Computed values

## SiOₓ (amorphous, x = 1.5, cell formula Si44O66), reaction Si-Si + H2O → Si-OH + H-Si of one molecule with one Si-Si bond, mean over 2 typical bonds
r²SCAN+rVV10 results
remark: this method missed its lab check on reaction energies; the glass is a bond-switching model; many such bonds gave no path
reaction energy ΔE referenced to the isolated molecule and the bare glass, negative if favorable: -0.49 eV

## amorphous In-Ga oxide (In:Ga = 1:1), O atom (bonded to 3 In; to 3 In and 1 Ga without the defect; 3.00 Å from the defect) at an O vacancy (charge +2; the missing O was bonded to 2 In and 1 Ga; nearest metals Ga at 2.5 Å, In at 2.5 Å, In at 2.6 Å, Ga at 2.7 Å and In at 3.4 Å)
r2SCAN meta-GGA results
remark: such values missed their lab check; a learned potential made the glass
C_Q(¹⁷O): -3.02 MHz
EFG asymmetry parameter η: 0.62

## Ge-Ge bond cleavage by HF in the germanium cluster model Ge(GeH3)2F-GeH3 in water, 3 further explicit waters, etchant at 1 mol/L, direct path with no adduct
B3LYP-D4/C-PCM results
remark: this method missed its lab check; ωB97M-V's barriers for Ge and SiGe are far above those from measured etch rates
Gibbs energy change at 25 °C on going from the structure at the foot of the ωB97M-V barrier to the one at its top: 155.9 kJ mol⁻¹

## bare W(110), O atom (bonded to 3 W of the surface) of reacted N2O (split into N2 (on W) and O (on W)), coverage 0.88 per nm²
r²SCAN on r²SCAN+rVV10 geometries results
remark: other products may be lower
Bader atomic charge q(O) in the electronic ground state: -1.14 e
net Bader charge of the core-ionized oxygen atom, core-hole charge included: -0.77 e
change in adsorbate Bader electron population from the ground state to the core-hole state (overestimates electron transfer): 0.65

## gas-phase reaction Cr(C2Me2)(CO)5 → Cr(C2Me2)(CO)4 + CO, C2Me2: 2-butyne
r²SCAN-D4//PBE0-D3(BJ) results
remark: this method missed its lab check
bond dissociation energy at 298 K (as an enthalpy): 76.8 kJ mol⁻¹

## 4H-silicon carbide, manganese at the silicon position, 4H polytype, charge +1, spin 1, on the hexagonal site of Si, about C3v symmetry, nucleus: Si with 4 C at 1.87 to 1.90 Å, 3.11 Å from the atom with the most spin, mean of 3 alike
PBEsol on HSE06 geometries results
remark: may be spin-contaminated
net spin within the atom's Voronoi cell: 0.011 electrons

## orthorhombic antipolar HfO2 (space group No. 61, Pbca) containing bismuth on 12.5% of its cation sites and charge-balancing oxygen vacancies on 3.12% of its O sites, stress-free, one quasi-random Hf28Bi4O62 cell
HSE06 on r²SCAN+rVV10 geometries results
remark: not checked against measurements
HOMO offset relative to the polar orthorhombic Pca2_1 phase, with levels aligned at the anions: 0.14 eV
conduction band minimum relative to that of the polar Pca21 phase (aligned at the anions): 0.17 eV

## the gas-phase reaction cyclo[CH(CH3)CH2CH2CH2CH2CH2] → cyclo[CH(CH3)CH2CH2CH2CHCH] + H2
r²SCAN+rVV10//PBE0-D3(BJ) results
remark: not checked against measurements
ΔrH(298 K): 125.5 kJ mol⁻¹

## gallium(III) nitride (GaN), silicon at the nitrogen position, charge 0, spin 1/2, about C1 symmetry, nucleus: Ga with 4 N at 1.92 to 1.95 Å, 5.0 Å from the atom with the most spin
HSE06 hybrid DFT results
remark: the isotropic part lacks core polarization
A_iso(⁶⁹Ga): 16.9 MHz
axial hyperfine coupling constant b of ⁶⁹Ga (with A∥ = a + 2b): 3.18 MHz

## hexagonal ruthenium metal (Ru) (space group P63/mmc), interstitial chlorine atom, under 1 bar each of HCl and H2, if no compound forms
r2SCAN meta-GGA results
remark: not checked against measurements; the small cell strains the interstitial, raising its energy
log10 of the equilibrium concentration of dissolved Cl in atoms per host atom at 100 °C: -110.9
log10 of the equilibrium concentration of dissolved Cl in atoms per host atom at 400 °C: -63.9
log10 of the equilibrium concentration of dissolved Cl in atoms per host atom at 800 °C: -42.0

## NHN* → NH* + N* on Rh(111)
rev-vdW-DF2 results
d(N–N) at the saddle point for the bond being cleaved: 1.79 angstrom
modulus of the imaginary harmonic frequency of the transition structure on a rigid slab: 577 cm⁻¹
Bader charge on the adsorbate in the transition state (net): -0.85 e
ΔE_ZPE‡ for the forward reaction: -0.08 eV

## α-cristobalite SiO2 (101) with a trimethylsiloxy grafting density of 2.4 nm⁻² and a surface OH density of 2.4 nm⁻², O atom (in O4Ru; bonded to Ru, and to C of the surface) of reacted RuO4 (turned into CH3O4Ru (with CH3 from the slab, on Si)), coverage 0.61 per nm²
r²SCAN ΔSCF on r²SCAN+rVV10 geometries results
remark: not checked against measurements; one of several forms of this termination; other products may be lower; less sure, as electrons probably drifted into a level that the hole pulls down
O 1s binding energy shift relative to O bonded to Ru in gas-phase RuO4: -1.91 eV
O 1s core-level shift minus its initial-state part, relative to O bonded to Ru in gas-phase RuO4: -0.80 eV